Crystal, Space group, System, experiment, Method, Remark, Result
NbRh3, Pm-3m, +3% biaxial strain in the (110) plane, -, r²SCAN+rVV10, -, density of states within about 0.2 eV of the Fermi energy 0.572 states/eV per atom; average electron speed at the Fermi level 5.132 10⁵ m/s
KAgTe, No. 189, -, -, DFT-PBEsol, -, calculated E_gap 0.00 eV
GeBi4Te7, No. 164, [11-20] axis strained uniaxially by -1.6%, -, r²SCAN+rVV10, -, wavenumber of the lowest-lying optical phonon at the Brillouin zone centre (negative if imaginary) 11.08 cm^-1
thortveitite (Sc2Si2O7), C2/m, +3% biaxial strain in the (100) plane, -, DFT-PBEsol, doubtful: two programs disagree under PBEsol, E_strained − E_unstrained 15.47 meV atom⁻¹
CsCl-type NiMn, -, "uniaxial ε_[111] = +4.5%, ε⊥ = 0", -, PBEsol+DMFT, -, maximum long-time d-shell magnetic moment in the paramagnetic phase 3.714 μB; largest instantaneous d-shell moment m_inst 3.832 μB
WVC2, Amm2, -, -, DFT-PBEsol, -, room-temperature resistivity 38.2 μΩ-cm
LaNiBi, No. 194, -, -, WC, -, density of states within about 0.2 eV of the Fermi energy 0.530 states/eV per atom
Mg2CdZnO4, R3m, -, -, MACE-MPA-0 (machine-learned potential), -, wavenumber of the lowest-lying optical phonon at the Brillouin zone centre (negative if imaginary) 90.54 cm^-1
NH4At, Imm2, -, -, DFT-PBEsol, -, V/N 16.9 Å3/atom
Cu3AsTe2Se2, No. 5, [001] axis strained uniaxially by +2%, -, DFT (r2SCAN), -, density of states within about 0.2 eV of the Fermi energy 0.301 states/eV per atom; E_strained − E_unstrained 1.279 meV atom⁻¹; applied uniaxial stress (σ > 0 for tension) 0.874 GPa
MgSe, No. 129, -, -, HSE06+D3, -, V/N 23.6 Å3/atom
rock salt CaSe, -, -, -, DFT-PBEsol, -, isotropic shear modulus μ (Hill approximation) 34.65 GPa; Hill-averaged Young's modulus 85.07 GPa; C11 118.3 GPa; C12 18.91 GPa; C44 27.13 GPa; maximum phonon frequency at Γ (simulation cell) 198.3 cm^-1
LaZnSi, P-6m2, +2% biaxial strain in the (0001) plane, -, DFT-PBEsol, -, density of states within about 0.2 eV of the Fermi energy 0.849 states/eV per atom; average electron speed at the Fermi level 2.879 10⁵ m/s; E_strained − E_unstrained 9.762 meV atom⁻¹; average in-plane stress (tensile positive) 3.532 GPa
Sc3AsS2, No. 71, -, -, DFT-PBEsol, -, Debye temperature ΘD from the average sound velocity 482.7 K
Sc3TiZn4, P4/mmm, -, -, AM05, doubtful: it includes the strain energy of another functional's geometry, formation energy from the elements -0.31 eV atom⁻¹
Ba2BiNbO6, No. 148, -, -, DFT (r2SCAN), -, "wavenumber of the lowest-lying optical phonon at the Brillouin zone centre (negative if imaginary) 22.78 cm^-1; one-third of the trace of the high-frequency dielectric tensor 5.465; n_avg (long-wavelength limit, mean over directions) 2.338; signed birefringence (nε − nω) -0.019"
InAlN2, No. 156, -, "Al0.5In0.5N (alloy, wurtzite, P63mc): optical gap 2.56 eV (film, sputtered on sapphire, degenerate n-type 10^20-10^21 cm-3, Burstein-Moss shifted)", TASK, -, calculated E_gap 1.92 eV
V3Ge, P4/mmm, -, -, r²SCAN+SOC, -, density of states within about 0.2 eV of the Fermi energy 0.974 states/eV per atom; average electron speed at the Fermi level 2.297 10⁵ m/s
LaTeF, No. 129, -, -, DFT (r2SCAN), -, calculated E_gap 1.07 eV
Ta5NbC3, Cm, -, -, DFT-PBEsol, -, formation energy from the elements -0.61 eV atom⁻¹
Cd2Hg2ZnS5, No. 119, -, -, MACE-MPA-0 (machine-learned potential), -, formation energy from the elements -0.46 eV atom⁻¹
Ni6HfAl, No. 187, -, -, DFT-PBEsol, -, calculated E_gap 0.00 eV
Sc2Co2MnFeGe4, C222, -, -, SCAN, not the ground state, magnetization M 0.87 μB per atom
Sc2ZnGeO6, R3, +5.4% shear strain between [11-20] and [1-100], -, DFT-PBEsol, without LO-TO splitting, highest Γ-point phonon frequency 652 cm^-1